DFT results

Calculations on FeGa in P6/mmm, no. 191 with TM yield a density of states N(E) averaged over approximately EF ± 0.2 eV of 0.483 states/eV per atom, a near-EF spin polarization of -27.00 % and a largest local magnetic moment (spin contribution) of 1.924 μB.

Calculations on Zr4PdZn in Cmmm with r2SCAN yield a density of states N(E) averaged over approximately EF ± 0.2 eV of 0.540 states/eV per atom, a ħω_p (directional average) of 2.871 eV and a direction-averaged ρλ of 24.32 10⁻¹⁶ Ω m².

With PBEsol, we obtain for MgPd5P in P4/mmm, no. 123 a density of states N(E) averaged over approximately EF ± 0.2 eV of 0.348 states/eV per atom.

With PBEsol, we obtain for Ca2RhCuGa in Imm2, no. 44 a density of states N(E) averaged over approximately EF ± 0.2 eV of 0.508 states/eV per atom, an arithmetic mean of the Voigt and Reuss shear moduli of 30.27 GPa, a Young's modulus (Voigt–Reuss–Hill average) of 79.06 GPa, a νH of 0.306, a polycrystalline longitudinal sound velocity of 4.539 km s⁻¹ and a transverse elastic wave velocity in the polycrystal of 2.401 km s⁻¹.

With SCAN, we obtain for FeRh2In in P4/mmm, no. 123 (pressure: 3 GPa) a density of states N(E) averaged over approximately EF ± 0.2 eV of 0.566 states/eV per atom, a mean Fermi velocity ⟨vF⟩ of 3.424 10⁵ m/s, a near-EF spin polarization of -42.68 % and a largest local magnetic moment (spin contribution) of 3.386 μB.

With r2SCAN+rVV10, we obtain for Cs3AgTe in P63/m (-1.5% uniaxial strain along [0001], other dimensions held) (remark: doubtful) a density of states N(E) averaged over approximately EF ± 0.2 eV of 0.353 states/eV per atom.

With rVV10, we obtain for SbO2At in Cmcm, no. 63 (under biaxial strain of -1% in the (001) plane) (remark: doubtful) a density of states N(E) averaged over approximately EF ± 0.2 eV of 0.482 states/eV per atom.

With PBEsol, we obtain for InB4N3As2 in R3m a density of states N(E) averaged over approximately EF ± 0.2 eV of 0.101 states/eV per atom.

Calculations on Sc3VRu4 in P4/mmm with HSE12 yield a density of states N(E) averaged over approximately EF ± 0.2 eV of 0.296 states/eV per atom.

With PBEsol+SOC, we obtain for Ti4WCo3 in P4/mmm, no. 123 a density of states N(E) averaged over approximately EF ± 0.2 eV of 0.975 states/eV per atom.

Calculations on ordered Sn0.5Si0.5Pb3 in P3m1, no. 156 with HSEsol yield a density of states N(E) averaged over approximately EF ± 0.2 eV of 0.225 states/eV per atom.

With optB86b-vdW, we obtain for VF2Cl2 in P2/c, no. 13 (pressure: 4.5 GPa) a density of states N(E) averaged over approximately EF ± 0.2 eV of 0.648 states/eV per atom, a near-EF spin polarization of 100 % and a largest local magnetic moment (spin contribution) of 1.029 μB.

Calculations on Mo3Mn in Cmmm, no. 65 with PBEsol yield a density of states N(E) averaged over approximately EF ± 0.2 eV of 0.777 states/eV per atom, a mean Fermi velocity ⟨vF⟩ of 4.687 10⁵ m/s, a near-EF spin polarization of 23.44 %, an arithmetic mean of the Voigt and Reuss shear moduli of 113.0 GPa, a Young's modulus (Voigt–Reuss–Hill average) of 296.3 GPa and a largest local magnetic moment (spin contribution) of 1.754 μB.

With PBEsol, we obtain for Nb4Pt in Fmmm, no. 69 (at the lattice parameters of Nb4Ni) a density of states N(E) averaged over approximately EF ± 0.2 eV of 0.939 states/eV per atom.

Calculations on Ta4V2C3 in P3m1, no. 156 (at the lattice parameters of Ta4Nb2C3) with LDA yield a density of states N(E) averaged over approximately EF ± 0.2 eV of 0.373 states/eV per atom.

With PBEsol, we obtain for HfAu2Mg in P4/mmm, no. 123 a density of states N(E) averaged over approximately EF ± 0.2 eV of 0.703 states/eV per atom, a mean Fermi velocity ⟨vF⟩ of 5.238 10⁵ m/s, a ħω_p (directional average) of 6.341 eV, a Drude ħω_p (ab-plane component) of 6.616 eV, an intraband plasma energy for polarisation parallel to the c axis of 5.752 eV and a direction-averaged ρλ of 8.556 10⁻¹⁶ Ω m².

Calculations on LaCdSi2 in P-3m1 with r2SCAN yield a density of states N(E) averaged over approximately EF ± 0.2 eV of 0.364 states/eV per atom.

With PBEsol, we obtain for ZrCuZn2 in F-43m (on the lattice of ZrAuZn2) a density of states N(E) averaged over approximately EF ± 0.2 eV of 0.386 states/eV per atom, a mean Fermi velocity ⟨vF⟩ of 6.123 10⁵ m/s, a ħω_p (directional average) of 4.957 eV and a direction-averaged ρλ of 12.81 10⁻¹⁶ Ω m².

With HSE06, we obtain for TiV2WN4 in P3m1, no. 156 (at the lattice parameters of TiTa2WN4) a density of states N(E) averaged over approximately EF ± 0.2 eV of 0.182 states/eV per atom.

Calculations on Sc4As3Se in Cmmm, no. 65 with r2SCAN+rVV10 yield a density of states N(E) averaged over approximately EF ± 0.2 eV of 0.237 states/eV per atom.

Calculations on LuNbSi in P4/nmm, no. 129 (at the lattice parameters of YNbSi) with PBEsol+SOC yield a density of states N(E) averaged over approximately EF ± 0.2 eV of 0.982 states/eV per atom.

With HSE06, we obtain for LaMg6Al2 in P4/mmm a density of states N(E) averaged over approximately EF ± 0.2 eV of 0.296 states/eV per atom.

Calculations on C11b Cr2Al in I4/mmm, no. 139 (under biaxial strain of -1.6% in the (110) plane) with HISS yield a density of states N(E) averaged over approximately EF ± 0.2 eV of 0.387 states/eV per atom, a mean Fermi velocity ⟨vF⟩ of 5.545 10⁵ m/s, a total energy per atom referenced to zero strain of 9.121 meV/atom and a mean in-plane normal stress in the tension-positive convention of -7.693 GPa.

Calculations on ScPt2Zn3 in P6/mmm, no. 191 with r2SCAN yield a density of states N(E) averaged over approximately EF ± 0.2 eV of 0.529 states/eV per atom.